At the DFT-HSE06 level, AcFeO3 (No. 221) shows a calculated smallest direct band-gap energy Eg,dir of 3.85 eV and a calculated Eg (with SOC) of 3.68 eV. According to DFT-r2SCAN, Sc6MgFe2 (Immm) has a plasma frequency of 1.76 eV, a r.m.s. Fermi speed of 1.50 ×10⁵ m/s, a product of resistivity and mean free path of 26.9 ×10⁻¹⁶ Ω m², a min. plasma freq. of 1.42 eV, a largest principal plasma frequency of 2.04 eV and a resistivity–mean free path product along the best axis of 20.5 ×10⁻¹⁶ Ω m². According to r2SCAN+rVV10, NaAgCl5 (No. 15) has a ⟨V_Bader⟩(Na) of 9.4 Å^3, a ⟨V_Bader⟩(Ag) of 20.1 Å^3 and a ⟨V_Bader⟩(Cl) of 30.3 Å^3. At the DFT-r2SCAN level, CaNiCu (Cm) shows a n(Ni 3d) per atom summed over filled states of 9.0, an occupied Ni 3d band center relative to the Fermi level of -1.61 eV, a n(Cu 3d) per atom summed over filled states of 9.8 and an occupied Cu 3d band center relative to the Fermi level of -3.15 eV. At the r2SCAN+rVV10 level, C28H32MnN10O8 (P-1) shows a n(N 2p) per atom summed over filled states of 3.0, a centre of gravity of the occupied N 2p states with respect to the top of the valence band of -6.74 eV, a n(H 1s) per atom summed over filled states of 0.6 and a centre of gravity of the occupied H 1s states with respect to the top of the valence band of -7.66 eV. At the DFT-r2SCAN level, Ru5Al4Ge (No. 123) shows a shear modulus G of 109 GPa, an elastic modulus (E) of 282 GPa, a Poisson coefficient of 0.29, a crystallographic density Dx of 8.57 g/cc, a bulk modulus under hydrostatic loading of 223 GPa and a universal elastic anisotropy index of 0.02. According to DFT-r2SCAN, Sr2TcO4 (I4/mmm) has a maximum spin moment within an atomic sphere of 1.47 μ_B. According to DFT-r2SCAN, Hf5Fe4Rh (No. 123) has an average Bader charge of Hf of 1.33 e, an average Bader charge of Fe of -1.27 e and an average Bader charge of Rh of -1.56 e.